Simulation summary

Task: estimate the PBEsol at r²SCAN's lattice result for Al on the Si site next to interstitial H (Al_Si–H_i) in 3C-silicon carbide (F-43m, No. 216) (3C polytype, charge 0, Cs symmetry).
Answer: H-C bond distance at the defect site 1.128 Å and Al-H bond distance at the defect site 1.715 Å